Computed values

When ZrS2O6 (P-3m1) is calculated with optPBE-vdW, the calculated band gap is 3.69 eV. When MnFeCu2Te4 (P-42m) is calculated with GGA-PBEsol, the volume is 23.4 Å³ per atom.